Computed values

NbAs₆O₁₂ (R-3, rhombohedral)
functional: vdW-DF2
electronic density of states near the Fermi level (within about 0.4 eV): 0.286 states/eV per atom

Ge₃Sc₂Se₃Te₃ (R3m, rhombohedral), biaxially strained by +3.6% in the (0001) plane, cell otherwise fixed
functional: TM
electronic density of states near the Fermi level (within about 0.4 eV): 0.267 states/eV per atom

LaBi₂ intermetallic (Pnma, orthorhombic)
functional: SG4
electronic density of states near the Fermi level (within about 0.4 eV): 0.512 states/eV per atom

Ti₂Mo₈AlNi intermetallic (P-1, triclinic)
functional: r²SCAN
electronic density of states near the Fermi level (within about 0.4 eV): 0.919 states/eV per atom